Computed values

| compound | space group | case | functional | result |
|---|---|---|---|---|
| rhombohedral LiInAsCl | R3m, #160 | - | DFT (PBEsol) | lattice parameter along the a axis 4.222 Å; lattice parameter c 20.10 Å |
| trigonal Pt4NiSi5 | P3m1, #156 | substitutional Al on the Si site (site 2 of 5), 20% Al doping | optB88-vdW | near-Fermi-level density of states (DOS, window half-width ≈ 0.4 eV) 0.369 states/eV per atom |